Computed values

Fe1 O7 P2 (P21); HSE06 hybrid DFT; max abs(m) in Fe atomic spheres 4.08 Bohr magnetons; max abs(m) in O atomic spheres 0.26 Bohr magnetons
Cs2PdC2 (P-3m1); r2SCAN shifted to the HSE06 gap; calculated blueshift of the absorption onset from the bandgap 0.02 eV; direct-transition absorption onset at α = 10 × 10⁴ cm⁻¹ 2.64 eV; absorption coefficient at 589 nm from direct transitions 0.00 per μm; ideal solar conversion efficiency of a 0.5 micron thick PV cell without phonon-assisted absorption 10.5 %